Formula	System	Method	Remark	Result
amorphous InGaZnO4 of low density (5.53 g/cm³)	O atom (bonded to 1 In, 1 Ga and 1 Zn; to 2 In and 1 Zn without the defect; 1.89 Å from the defect) at an O vacancy (charge +2; the missing O was bonded to 2 In, 1 Ga and 1 Zn; nearest metals Ga at 2.0 Å, Zn at 2.0 Å, In at 2.2 Å, In at 2.7 Å and In at 2.8 Å)	r²SCAN	not checked against measurements; a learned potential made the glass; without the cell's charged background, about 0.2 eV higher per unit of positive charge; with the core hole its sign may differ	O 1s binding energy shift in the initial-state approximation, relative to the O mean in the pristine film 0.19 eV; initial-state O 1s core-level shift (CLS) from the same atom's binding energy in the pristine structure 0.40 eV
amorphous oxide with a metal composition of In:Ga:Zn = 1:1:2	O atom (bonded to 1 Ga and 3 Zn; to 1 Ga and 2 Zn without the defect; 2.42 Å from the defect) at interstitial H (charge -1; as H on metal; nearest metals Zn at 1.7 Å, Zn at 1.8 Å, Ga at 2.2 Å, Zn at 2.9 Å and Zn at 3.1 Å)	r²SCAN	not checked against measurements; a learned potential made the glass; usually not the lowest form at this charge; includes a lasting rearrangement of the glass; without the cell's charged background, about 0.2 eV higher per unit of positive charge; with the core hole its sign may differ	O 1s binding energy shift in the initial-state approximation, relative to the O mean in the pristine film 0.15 eV; initial-state O 1s core-level shift (CLS) from the same atom's binding energy in the pristine structure -0.03 eV
amorphous In-Ga-Zn oxide (In:Ga:Zn = 1:2:1)	O atom (bonded to 1 In, 1 Ga and 1 Zn; 3.99 Å from the defect) at an O vacancy holding two H (charge +2; as one H on metal and a hydroxyl; the missing O was bonded to 1 Ga and 3 Zn; nearest metals Zn at 1.8 Å, Zn at 1.9 Å, Zn at 2.1 Å, Ga at 2.4 Å and In at 3.4 Å)	r²SCAN	not checked against measurements; a learned potential made the glass; without the cell's charged background, about 0.2 eV higher per unit of positive charge; with the core hole its sign may differ	O 1s binding energy shift in the initial-state approximation, relative to the O mean in the pristine film -0.20 eV; initial-state O 1s core-level shift (CLS) from the same atom's binding energy in the pristine structure 0.22 eV
amorphous oxide with a metal composition of In:Ga:Zn = 1:1:4	O atom (bonded to 4 Zn; 2.66 Å from the defect) at interstitial H (charge -1; as H on metal; nearest metals Zn at 1.7 Å, Zn at 1.8 Å, Zn at 2.2 Å, Zn at 2.7 Å and Zn at 2.9 Å)	r²SCAN	not checked against measurements; a learned potential made the glass; usually not the lowest form at this charge; without the cell's charged background, about 0.2 eV higher per unit of positive charge; with the core hole its sign may differ	O 1s binding energy shift in the initial-state approximation, relative to the O mean in the pristine film 0.01 eV; initial-state O 1s core-level shift (CLS) from the same atom's binding energy in the pristine structure -0.07 eV
amorphous oxide with a metal composition of In:Ga:Zn = 10:1:1	O atom (bonded to 3 In; 1.64 Å from the defect) at interstitial H (charge +1; as a hydroxyl; nearest metals In at 2.7 Å, In at 2.7 Å, In at 2.8 Å, In at 2.8 Å and In at 2.9 Å)	r²SCAN	not checked against measurements; a learned potential made the glass; without the cell's charged background, about 0.2 eV higher per unit of positive charge; with the core hole its sign may differ	O 1s binding energy shift in the initial-state approximation, relative to the O mean in the pristine film 0.57 eV; initial-state O 1s core-level shift (CLS) from the same atom's binding energy in the pristine structure 0.55 eV
amorphous oxide with a metal composition of In:Ga:Zn = 4:2:3	O atom (bonded to 3 In and 1 Zn; to 2 In and 1 Zn without the defect; 3.26 Å from the defect) at interstitial H (charge -1; as a hydroxyl; nearest metals Zn at 2.3 Å, Ga at 2.3 Å, Zn at 2.6 Å, Zn at 2.7 Å and In at 2.7 Å)	r²SCAN	not checked against measurements; a learned potential made the glass; metals trap two of the electrons, and in HSE06 such forms are almost never as stable as charge +1; without the cell's charged background, about 0.2 eV higher per unit of positive charge; with the core hole its sign may differ	O 1s binding energy shift in the initial-state approximation, relative to the O mean in the pristine film -0.30 eV; initial-state O 1s core-level shift (CLS) from the same atom's binding energy in the pristine structure -0.12 eV
amorphous oxide with a metal composition of In:Ga:Zn = 2:1:2	O atom (bonded to 2 In and 1 Ga; to 2 In, 1 Ga and 1 Zn without the defect; 3.73 Å from the defect) at interstitial H (charge -1; as H on metal; nearest metals Zn at 1.8 Å, In at 1.8 Å, Zn at 3.0 Å, Ga at 3.0 Å and In at 3.0 Å)	r²SCAN	not checked against measurements; a learned potential made the glass; usually not the lowest form at this charge; includes a lasting rearrangement of the glass; without the cell's charged background, about 0.2 eV higher per unit of positive charge; with the core hole its sign may differ	O 1s binding energy shift in the initial-state approximation, relative to the O mean in the pristine film -0.54 eV; initial-state O 1s core-level shift (CLS) from the same atom's binding energy in the pristine structure 0.14 eV
amorphous In-Ga oxide (In:Ga = 2:1)	O atom (bonded to 3 In and 1 Ga; 2.76 Å from the defect) at an O vacancy (charge 0; the missing O was bonded to 1 In and 2 Ga; nearest metals Ga at 2.0 Å, In at 2.1 Å, Ga at 2.3 Å, In at 2.4 Å and In at 3.2 Å)	r²SCAN	not checked against measurements; a learned potential made the glass; with the core hole its sign may differ	O 1s binding energy shift in the initial-state approximation, relative to the O mean in the pristine film 0.22 eV; initial-state O 1s core-level shift (CLS) from the same atom's binding energy in the pristine structure 0.16 eV
amorphous oxide with a metal composition of In:Ga:Zn = 4:1:1	O atom (bonded to 2 In and 1 Zn; 2.96 Å from the defect) at an O vacancy (charge 0; the missing O was bonded to 3 In and 1 Zn; nearest metals In at 1.7 Å, In at 2.1 Å, Zn at 2.3 Å, In at 2.4 Å and Zn at 3.3 Å)	r²SCAN	not checked against measurements; a learned potential made the glass; it may ionize in a larger cell; with the core hole its sign may differ	O 1s binding energy shift in the initial-state approximation, relative to the O mean in the pristine film 0.06 eV; initial-state O 1s core-level shift (CLS) from the same atom's binding energy in the pristine structure 0.18 eV
amorphous In-Zn oxide (In:Zn = 5:1)	O atom (bonded to 3 In; 2.92 Å from the defect) (the higher in shift of 2 such) at interstitial H (charge -1; as H on metal; nearest metals In at 1.8 Å, In at 2.6 Å, In at 2.7 Å, In at 3.0 Å and In at 3.1 Å)	r²SCAN	not checked against measurements; a learned potential made the glass; usually not the lowest form at this charge; without the cell's charged background, about 0.2 eV higher per unit of positive charge; with the core hole its sign may differ	O 1s binding energy shift in the initial-state approximation, relative to the O mean in the pristine film -0.03 eV; initial-state O 1s core-level shift (CLS) from the same atom's binding energy in the pristine structure -0.06 eV
amorphous In-Zn-O with In:Zn = 1:1	O atom (bonded to 2 In and 2 Zn; 2.98 Å from the defect) at an O vacancy (charge +2; the missing O was bonded to 2 In and 1 Zn; nearest metals In at 2.0 Å, In at 2.1 Å, Zn at 2.8 Å, Zn at 3.3 Å and Zn at 3.5 Å)	r²SCAN	not checked against measurements; a learned potential made the glass; without the cell's charged background, about 0.2 eV higher per unit of positive charge; with the core hole its sign may differ	O 1s binding energy shift in the initial-state approximation, relative to the O mean in the pristine film -0.23 eV; initial-state O 1s core-level shift (CLS) from the same atom's binding energy in the pristine structure 0.06 eV
amorphous oxide with a metal composition of In:Ga:Zn = 2:1:1	O atom (bonded to 1 In, 1 Ga and 1 Zn; 2.90 Å from the defect) at an O vacancy holding one H (charge +1; as H on metal; the missing O was bonded to 1 In and 2 Ga; nearest metals In at 1.9 Å, Ga at 2.4 Å, Ga at 2.7 Å, Zn at 3.2 Å and Zn at 3.3 Å)	r²SCAN	not checked against measurements; a learned potential made the glass; without the cell's charged background, about 0.2 eV higher per unit of positive charge; with the core hole its sign may differ	O 1s binding energy shift in the initial-state approximation, relative to the O mean in the pristine film -0.59 eV; initial-state O 1s core-level shift (CLS) from the same atom's binding energy in the pristine structure -0.33 eV
amorphous oxide with a metal composition of In:Ga:Zn = 3:1:2	O atom (bonded to 1 In and 2 Zn; to 2 In and 2 Zn without the defect; 1.99 Å from the defect) at interstitial H (charge -1; as a hydroxyl; nearest metals Zn at 2.3 Å, Zn at 2.5 Å, In at 2.8 Å, In at 2.8 Å and Zn at 2.9 Å)	r²SCAN	not checked against measurements; a learned potential made the glass; it may ionize in a larger cell; metals trap two of the electrons, and in HSE06 such forms are almost never as stable as charge +1; without the cell's charged background, about 0.2 eV higher per unit of positive charge; with the core hole its sign may differ	O 1s binding energy shift in the initial-state approximation, relative to the O mean in the pristine film -0.32 eV; initial-state O 1s core-level shift (CLS) from the same atom's binding energy in the pristine structure -0.40 eV
amorphous In-Zn-O with In:Zn = 1:3	O atom (neighbours Zn at 1.93 Å (which has 4 O), Zn at 2.08 Å (4 O), In at 2.13 Å (4 O), In at 2.48 Å (6 O); 1.81 Å from the defect) at an O vacancy (charge +2; the missing O was bonded to 4 In; nearest metals In at 2.2 Å, In at 2.5 Å, In at 2.6 Å, In at 2.6 Å and Zn at 2.9 Å)	r²SCAN	not checked against measurements; a learned potential made the glass; without the cell's charged background, about 0.2 eV higher per unit of positive charge; with the core hole its sign may differ	O 1s binding energy shift in the initial-state approximation, relative to the O mean in the pristine film 1.06 eV; initial-state O 1s core-level shift (CLS) from the same atom's binding energy in the pristine structure 0.84 eV
glassy In2O3	O atom (bonded to 4 In; 3.23 Å from the defect) at an O vacancy holding two H (charge 0; as two H on metals; the missing O was bonded to 4 In; nearest metals In at 2.0 Å, In at 2.1 Å, In at 2.9 Å, In at 3.2 Å and In at 3.6 Å)	r²SCAN	not checked against measurements; a learned potential made the glass; the structure isn't a minimum in HSE06; with the core hole its sign may differ	O 1s binding energy shift in the initial-state approximation, relative to the O mean in the pristine film 0.71 eV; initial-state O 1s core-level shift (CLS) from the same atom's binding energy in the pristine structure 0.18 eV
amorphous oxide with a metal composition of In:Ga:Zn = 2:2:1	O atom (bonded to 2 In and 1 Ga; 2.78 Å from the defect) at interstitial H (charge -1; as H on metal; nearest metals Ga at 1.6 Å, Ga at 2.4 Å, Zn at 2.5 Å, Zn at 3.0 Å and In at 3.5 Å)	r²SCAN	not checked against measurements; a learned potential made the glass; usually not the lowest form at this charge; includes a lasting rearrangement of the glass; without the cell's charged background, about 0.2 eV higher per unit of positive charge; with the core hole its sign may differ	O 1s binding energy shift in the initial-state approximation, relative to the O mean in the pristine film -0.07 eV; initial-state O 1s core-level shift (CLS) from the same atom's binding energy in the pristine structure 0.15 eV
Hf0.5Zr0.5O2/SiO2 on Si(001)	model's only O atom bonded to one Hf and one Si in the amorphous Hf0.5Zr0.5O2 in a stack	PBEsol on HSE06 geometries	atoms' shifts narrowly missed their lab check; one small model of the interface; includes this model's interface dipole	initial-state O 1s binding-energy shift (relative to the mean line inside the amorphous SiO2 on the channel's upper face) -0.11 eV
glassy Ga2O3	O atom (bonded to 3 Ga; 3.47 Å from the defect) at an O vacancy holding two H (charge +2; as one H on metal and a hydroxyl; the missing O was bonded to 4 Ga; nearest metals Ga at 1.8 Å, Ga at 2.1 Å, Ga at 2.2 Å, Ga at 2.4 Å and Ga at 3.3 Å)	r²SCAN	not checked against measurements; a learned potential made the glass; without the cell's charged background, about 0.2 eV higher per unit of positive charge; with the core hole its sign may differ	O 1s binding energy shift in the initial-state approximation, relative to the O mean in the pristine film -0.02 eV; initial-state O 1s core-level shift (CLS) from the same atom's binding energy in the pristine structure 0.08 eV
amorphous Ga-Zn-O with Ga:Zn = 1:1	O atom (bonded to 1 Ga and 3 Zn; 2.75 Å from the defect) at interstitial H (charge -1; as a hydroxyl; nearest metals Ga at 2.2 Å, Ga at 2.4 Å, Zn at 2.4 Å, Zn at 2.6 Å and Zn at 2.7 Å)	r²SCAN	not checked against measurements; a learned potential made the glass; metals trap two of the electrons, and in HSE06 such forms are almost never as stable as charge +1; includes a lasting rearrangement of the glass; without the cell's charged background, about 0.2 eV higher per unit of positive charge; with the core hole its sign may differ	O 1s binding energy shift in the initial-state approximation, relative to the O mean in the pristine film 0.09 eV; initial-state O 1s core-level shift (CLS) from the same atom's binding energy in the pristine structure -0.37 eV